Hf2AuSb3 (P-4m2) by DFT-r2SCAN -> absorption cross section per unit volume of a small sphere in water from 400 to 700 nm 13 μm²/μm³, absorption cross section per unit volume of a small sphere in water from 700 to 1350 nm 6.0 μm²/μm³
tetragonal Ca4Pd3Zn (I4/mcm) by DFT-r2SCAN -> absorption cross section per unit volume of a small sphere in water from 400 to 700 nm 31 μm²/μm³, absorption cross section per unit volume of a small sphere in water from 700 to 1350 nm 5.8 μm²/μm³
orthorhombic MnNiZn (Imm2) by DFT-r2SCAN -> absorption cross section per unit volume of a small sphere in water from 400 to 700 nm 14 μm²/μm³, absorption cross section per unit volume of a small sphere in water from 700 to 1350 nm 9.0 μm²/μm³
Sc5Mg2Ni2Pd (P4/mbm) by DFT-r2SCAN -> absorption cross section per unit volume of a small sphere in water from 400 to 700 nm 22 μm²/μm³, absorption cross section per unit volume of a small sphere in water from 700 to 1350 nm 5.8 μm²/μm³
tetragonal ScMgZr2C (P4/mmm) by DFT-r2SCAN -> absorption cross section per unit volume of a small sphere in water from 400 to 700 nm 15 μm²/μm³, absorption cross section per unit volume of a small sphere in water from 700 to 1350 nm 5.6 μm²/μm³
orthorhombic Y2PdGe6 (Amm2) by DFT-r2SCAN -> absorption cross section per unit volume of a small sphere in water from 400 to 700 nm 14 μm²/μm³, absorption cross section per unit volume of a small sphere in water from 700 to 1350 nm 3.9 μm²/μm³
tetragonal CuAuZn (I4mm) by DFT-r2SCAN -> absorption cross section per unit volume of a small sphere in water from 400 to 700 nm 30 μm²/μm³, absorption cross section per unit volume of a small sphere in water from 700 to 1350 nm 1.4 μm²/μm³
LaAsSe (Pnma) by r2SCAN+rVV10 -> absorption cross section per unit volume of a small sphere in water from 400 to 700 nm 8.4 μm²/μm³, absorption cross section per unit volume of a small sphere in water from 700 to 1350 nm 3.0 μm²/μm³
tetragonal Nb2RuAu (I4/mmm) by DFT-r2SCAN -> absorption cross section per unit volume of a small sphere in water from 400 to 700 nm 11 μm²/μm³, absorption cross section per unit volume of a small sphere in water from 700 to 1350 nm 3.7 μm²/μm³
orthorhombic ScNi5Al7 (Imm2) by DFT-r2SCAN -> absorption cross section per unit volume of a small sphere in water from 400 to 700 nm 15 μm²/μm³, absorption cross section per unit volume of a small sphere in water from 700 to 1350 nm 5.1 μm²/μm³
tetragonal CaPdCuP2 (I-4m2) by DFT-r2SCAN -> absorption cross section per unit volume of a small sphere in water from 400 to 700 nm 14 μm²/μm³, absorption cross section per unit volume of a small sphere in water from 700 to 1350 nm 10 μm²/μm³
monoclinic Pd8InSi2 (C2/m) by DFT-r2SCAN -> absorption cross section per unit volume of a small sphere in water from 400 to 700 nm 22 μm²/μm³, absorption cross section per unit volume of a small sphere in water from 700 to 1350 nm 5.3 μm²/μm³
orthorhombic La3Au2Zn3 (Cmcm) by DFT-r2SCAN -> absorption cross section per unit volume of a small sphere in water from 400 to 700 nm 28 μm²/μm³, absorption cross section per unit volume of a small sphere in water from 700 to 1350 nm 4.6 μm²/μm³
monoclinic Ag5SbSe5 (C2/m) by DFT-r2SCAN -> absorption cross section per unit volume of a small sphere in water from 400 to 700 nm 13 μm²/μm³, absorption cross section per unit volume of a small sphere in water from 700 to 1350 nm 10 μm²/μm³
orthorhombic V4WCr3 (Pmmm) by DFT-r2SCAN -> absorption cross section per unit volume of a small sphere in water from 400 to 700 nm 8.3 μm²/μm³, absorption cross section per unit volume of a small sphere in water from 700 to 1350 nm 5.6 μm²/μm³
MgAgGa2 (I4/mmm) by DFT-r2SCAN -> absorption cross section per unit volume of a small sphere in water from 400 to 700 nm 6.3 μm²/μm³, absorption cross section per unit volume of a small sphere in water from 700 to 1350 nm 1.6 μm²/μm³